According to DFT-r2SCAN, a (0001)-oriented film of Ca₄Pt₂Pd (film thickness ~8 Å, plane indexed on the ordered lattice, Mg replacing the outermost Ca atoms) has a work function Φ of 3.55 eV.
According to DFT-PBEsol, the (10-11) surface of Ti2N [P-31m] (6.5 Å film) has a work function Φ of 3.00 eV.
At the DFT-HSE06 level, the (101) surface of V5Cr4Zn [P4/mmm] (8.6 Å film) shows a work function Φ of 3.70 eV.
At the DFT-PBEsol level, the (100) face of MoPd₂ [#63] (4.1 Å thick film) shows a work function Φ of 5.31 eV.
According to DFT (LDA), the (112̄0) face of Zr₃N₂ [#160] (9.6 Å thick film) has a work function Φ of 3.44 eV.
According to DFT-HSE06, the (110) face of TiNbVIr [#216] (8.7 Å thick film) has a work function Φ of 4.51 eV.
According to DFT (LDA), the (110) face of Mg₅Zn [#123] (6.7 Å thick film) has a work function Φ of 3.81 eV.
According to DFT-HSE06, the (110) face of NiAs-type IrSn (10.4 Å thick film) has a work function Φ of 4.39 eV.
According to DFT-PBEsol, the (010) face of ScMoB₂ [#38] (9.7 Å thick film) has a work function Φ of 3.65 eV.
According to HSE12s, the (112̄0) face of Mn₄AuC₂As [#187] (4.4 Å thick film) (remark: doubtful) has a work function Φ of 4.60 eV.
According to r2SCAN+D3(BJ), a 2D sheet of HfZrVS₆ [#149] (1-layer) has a work function Φ of 6.30 eV.
According to HSE03, the (110) face of CoPt₂ [#139] (9.6 Å thick film) has a work function Φ of 5.10 eV.
According to DFT-PBEsol, the (100) face of TiV₂N [#129] (9.0 Å thick film) has a work function Φ of 3.62 eV.
At the DFT-r2SCAN level, a (110) film of MgZrNi2 (about 9 Å thick) shows a work function Φ of 3.90 eV.
According to DFT-r2SCAN, the (110) face of Nb₅Mo₄ [#139] (13.6 Å thick film) has a work function Φ of 4.54 eV.
At the DFT-PBEsol level, the (010) face of RbKN₄ [#12] (8.9 Å thick film) shows a work function Φ of 1.37 eV.
According to DFT-HSE06, the (110) face of Zr₂Co₃Si₄ [#64] (9.6 Å thick film) has a work function Φ of 4.38 eV.
According to r2SCAN+rVV10, the (110) face of Fe₂PtPdNi₂ [#123] (11.1 Å thick film) has a work function Φ of 4.82 eV.
At the DFT-r2SCAN level, the (100) face of La₅PAs₄ [#71] (6.5 Å thick film) shows a work function Φ of 3.35 eV.
According to r2SCAN+SOC, the (001) face of Ta₄WC₅ [#139] (11.0 Å thick film) (remark: doubtful) has a work function Φ of 3.46 eV.
At the DFT-r2SCAN level, a (010)-oriented film of TiMo₃ (thickness ≈ 9 Å, indexed as {110} in the underlying cubic cell) shows a work function Φ of 4.57 eV.
According to mTASK, the (100) face of ZrIn₂Ga [#139] (8.2 Å thick film) (remark: doubtful: the run may have ended in a false, metastable or unconverged electronic or spin state) has a work function Φ of 3.84 eV.
According to r2SCAN+rVV10, the (100) surface of La2Ni2Ga [P4/mbm] (10.8 Å film) has a work function Φ of 2.61 eV.
According to WC, the (101̄0) face of InSbTe₂ [#166] (3.8 Å thick film) has a work function Φ of 4.62 eV.